First-principles data

At the scalar-relativistic MP2 level, an isolated V⁰–Co⁰ atom pair (lowest electronic state found, spin-unrestricted) (remark: unlike r2SCAN's) shows a net number of unpaired spins (1.5 Å apart) of 0.00 and a net number of unpaired spins (1.8 Å apart) of 0.00.
According to transition-state theory on rev-vdW-DF2//r2SCAN+rVV10, SiHCl3 adsorbed on amorphous Al2O3 with 7.2 OH/nm² (1.11 nm² cell, gas at 10 Pa) (remark: not checked against measurements; includes a surface proton's move; one patch of a glass that a learned potential made; the slab has a lower form) has a log10 of the equilibrium fractional coverage by the intact molecule, ignoring reactions (250 °C) of -6.4.
According to transition-state theory on rev-vdW-DF2//r2SCAN+rVV10, the etch step (*Si)3SiCl + Cl2(g) → (*Si)2SiCl2 + *SiCl (Cl2 breaking the Si-Si back bond) on Si(111), with one H on each top Si atom (1.15 nm² cell) (remark: r2SCAN+rVV10 missed its lab check on barriers; a lower path may exist) has a log10 of the rate of crossing the barrier in s⁻¹ (from the gas at 1 Torr, per free site, 25 °C) of -9.2, a log10 of the rate of crossing the barrier in s⁻¹ (from the gas at 1 Torr, per free site, 250 °C) of -4.2, a log10 of the rate of crossing the barrier in s⁻¹ (from the gas at 1 Torr, per free site, 600 °C) of -1.4, a log10 of the rate constant of crossing the barrier in s⁻¹ (from the adsorbed state, 25 °C) of -3.0, a log10 of the rate constant of crossing the barrier in s⁻¹ (from the adsorbed state, 250 °C) of 3.5 and a log10 of the rate constant of crossing the barrier in s⁻¹ (from the adsorbed state, 600 °C) of 6.9.
At the PBE0-D3(BJ)//ωB97X-D3(BJ) level, the process SiF(NH2)2(g) + e⁻ → Si(NH2)2(g) + F⁺(g) + 2e⁻ (remark: not checked against measurements) shows a thermochemical threshold energy at 0 K of 21.99 eV.
At the RPBE level, a single Cu adatom on one layer of pseudomorphic Co on Ru(0001) (remark: not checked against measurements; the program warned about an electronic state; the added element's arrangement is assumed) shows a hopping diffusion barrier in the easiest direction of 0.078 eV.
At the r2SCAN level, a Ga atom (bonded to 4 O; 3.35 Å from the defect) at an O vacancy holding two H (charge +2; as one H on metal and a hydroxyl; the missing O was bonded to 4 Ga; nearest metals Ga at 1.8 Å, Ga at 2.1 Å, Ga at 2.2 Å, Ga at 2.4 Å and Ga at 3.3 Å) in Ga2O3 (amorphous) (remark: not checked against measurements; a learned potential made the glass; without the cell's charged background, about 0.2 eV higher per unit of positive charge; with the core hole its sign may differ) shows an initial-state Ga 1s binding-energy shift (relative to its element's mean in the defect-free film) of 0.21 eV and an initial-state Ga 1s binding-energy shift (relative to the same atom without the defect) of 0.14 eV.
According to r2SCAN, an In atom (bonded to 5 O; 3.97 Å from the defect) at an O vacancy holding one H (charge +1; as H on metal; the missing O was bonded to 1 In, 1 Ga and 2 Zn; nearest metals Ga at 1.9 Å, In at 2.3 Å, Zn at 2.6 Å, Zn at 3.1 Å and In at 3.6 Å) in InGaZnO4 (amorphous) (remark: not checked against measurements; a learned potential made the glass; includes a lasting rearrangement of the glass; without the cell's charged background, about 0.2 eV higher per unit of positive charge; with the core hole its sign may differ) has an initial-state In 1s binding-energy shift (relative to its element's mean in the defect-free film) of 0.04 eV and an initial-state In 1s binding-energy shift (relative to the same atom without the defect) of -0.11 eV.
According to ωB97M-V//ωB97X-D3(BJ), the gas-phase dissociation SnF3Br⁻ → SnF3⁻ + Br (remark: not checked against measurements) has a dissociation energy at 0 K of 1.41 eV.
According to RPBE + dilute-defect thermodynamics, orthorhombic YSi in Cmcm, #63 (0.2 at.% excess Y) (remark: the same calculation in r2SCAN missed its lab check on diffusion in compounds) has an effective activation energy at 300 °C of diffusion by the Y vacancy, formation plus migration (along a) of 5.61 eV, an effective activation energy at 300 °C of diffusion by the Y antisite-vacancy pair, formation plus migration (along a) of 3.22 eV and an effective activation energy at 300 °C of diffusion by the Y interstitial, formation plus migration (along a) of 5.39 eV.
According to ωB97X-D3(BJ), gaseous Nb(NEt2)2 (name: bis(diethylamido)niobium) has a Nb-N distance (center to ligand) of 1.979 Å and a N-Nb-N angle of 141 degrees.
At the optB88-vdW//rev-vdW-DF2 level, dissociation of adsorbed Al(CH3O)Cl into Al(CH3O)* and Cl* on Al-terminated Al3Ta(110) (remark: this method puts whole depositions too far uphill) shows a reaction energy (each species adsorbed separately) of 0.77 eV.
At the a collision-limit estimate on ωB97M-V//PBE0-D3(BJ) level, the gas-phase reaction Rh(iPr-amd)(CO)2 → Rh(iPr-amd)(CO) + CO (iPr-amd: N,N'-diisopropylacetamidinato) (remark: not checked against measurements) shows a log10 of an upper bound on the high-pressure rate constant in s⁻¹ (200 °C) of -3.9, a log10 of an upper bound on the high-pressure rate constant in s⁻¹ (300 °C) of -0.1 and a log10 of an upper bound on the high-pressure rate constant in s⁻¹ (400 °C) of 2.7.
At the rev-vdW-DF2 level, AlH2(acac)* decomposition to AlH2* and acac* over Al/Ni-terminated NiAl(110) (acac: acetylacetonate) (remark: this method puts whole depositions too far uphill) shows a reaction energy (each species adsorbed separately) of 1.09 eV.
At the HSE06 level, B2 LuIr (r2SCAN structure) shows a ballistic conductance per area (across the (001) plane) of 0.315 ×10¹⁵ S/m², a ballistic conductance per area (across the (110) plane) of 0.348 ×10¹⁵ S/m² and a ballistic conductance per area (across the (111) plane) of 0.364 ×10¹⁵ S/m².
According to HSE06 on r2SCAN geometries, an O atom (bonded to 1 In and 3 Zn; 3.16 Å from the defect) at an O vacancy (charge +2; the missing O was bonded to 3 In and 1 Zn; nearest metals Zn at 2.1 Å, In at 2.2 Å, In at 2.5 Å, In at 2.7 Å and Zn at 3.4 Å) in amorphous In-Zn mixed oxide with a molar In-to-Zn ratio of 1:1 (remark: such values missed their lab check; a learned potential made the glass; the sign means little, as η is near 1) has a quadrupole coupling C_Q of ¹⁷O of -4.21 MHz.
According to ωB97M-V//r2SCAN+rVV10, the reaction Ti* + 4 F* + 2 Sn(acac)2(g) → Ti vacancy + TiF2(acac)2(g) + 2 SnF(acac)(g) at a top Ti atom (originally bonded to 4 O and 2 F) on fluorinated anatase TiO2(101) (10.3 F nm⁻²) (1.16 nm² cell) (remark: r2SCAN+rVV10 missed its lab check on which materials etch) has an overall reaction energy per atom removed of 3.12 eV.
According to HSE06, a Ga vacancy with added H near the interface of amorphous Al2O3 on amorphous InGaZnO4 (2.2 Å into the amorphous InGaZnO4 from interface 1) (remark: one site in one model; includes a wider rearrangement of the stack; the passivant doesn't stay bonded at the defect; an unsure charge correction; not checked against measurements) has a binding energy (positive if bound) relative to a free H atom (Fermi level at the VBM of amorphous InGaZnO4) of 5.92 eV.
According to HISS, the H interstitial at SiO2/4H-SiC interfaces on the two polar faces (0.6 Å into the amorphous SiO2 from interface 1, the Si face, (0001), of 4H-SiC against SiO2, bonded to 1 Si at charge +1, bonded to 1 Si at charge -1) (remark: one site in one model; the same calculation in HSE06 missed its lab check) has an effective correlation energy U (charge 0) of 1.13 eV.
At the HSE06 on r2SCAN geometries level, an extra Rb atom in hydrogenated amorphous silicon nitride (SiN:H) with 20% H (Fermi level at mid-gap) (remark: not checked against measurements; the glass is a bond-switching model; the guest binds to a flaw of the glass in some cells) shows a most stable charge state of 1 e.
At the ωB97M(2)//PBE0-D3(BJ) level, the gas-phase reaction In(NEt2) → InH + EtN=CHMe (remark: not checked against measurements) shows a reaction enthalpy at 298 K of 133.5 kJ/mol.
At the r2SCAN-D4/SMD//B3LYP-D4 with no outer waters level, the aqueous equilibrium [Ti(OH)4(H2O)2] + C3H7NO2 ⇌ [Ti(C3H6NO2)(OH)3(H2O)] + 2 H2O (ligand, in any protonation state: L-alaninate) (remark: not checked against measurements, and ωB97M-V/SMD's mean absolute error on binding constants is 8.1 log units) shows a log10 of the equilibrium constant at 25 °C of 7.4.
According to PBE0-D3(BJ), gaseous BiH2(SMe) has a dipole moment of 1.37 D, a HOMO energy of -6.60 eV, a calculated HOMO-LUMO gap of 5.38 eV, a zero-point energy of 135.1 kJ/mol, a standard entropy at 298 K of 334 J/(mol K) and a harmonic wavenumber of the strongest infrared band of 1797 cm-1.
According to CCSD(T)//ωB97X-D3(BJ), the gas-phase dissociative ionization e⁻ + GeHEt → GeH⁺ + C2H5 + 2 e⁻ (remark: not checked against measurements) has a thermochemical threshold energy at 0 K of 10.31 eV.
At the r2SCAN+rVV10 level, the reaction Cl(g) + H* → HCl(g) (abstraction by a radical) at a surface Si atom at a step's edge on stepped H-covered Si(001)-(2×1) with SB steps of the nonrebonded type (4.73 nm² cell) (remark: an electron probably moves on adsorption; other bonds change too; the surface has already gained unpaired spins) shows a zero-point correction to the activation barrier (from the adsorbed state) of -0.09 eV and a zero-point correction to the adsorption energy before reaction of 0.04 eV.